Calculated properties

* K2ZnO2 (potassium zinc oxide) in Ibam: hybrid DFT (HSE06) theoretical least direct gap 3.72 eV
* BiCdSbO6 in P312: hybrid DFT (HSE06) theoretical least direct gap 2.50 eV
* Sm2Bi4O9 (samarium bismuth oxide) in P2: DFT (r2SCAN) (remark: 4f levels left out) theoretical least direct gap 1.46 eV
* TlBi(AsO4)2 in I-4: hybrid DFT (HSE06) theoretical least direct gap 3.35 eV